DFT results

compound; system; theory; remark; wave number (harmonic) [cm⁻¹]
NH2-terminated α-cristobalite SiO2(101) (4.9 NH2/nm²); "band of the rock of CH2 bonded to C and N (mixed with the rock of CH3 bonded to C; the lower in wavenumber of 2 such; one mode per cell) at the reacting site after the step N-H* + Hf(NEtMe)4 → N-Hf(NEtMe)3* + HNEtMe, 1.6 nm² cell"; DFT-PBEsol; "such values missed their lab check in r2SCAN+rVV10; one of several forms of this termination; the product may have lower forms"; 773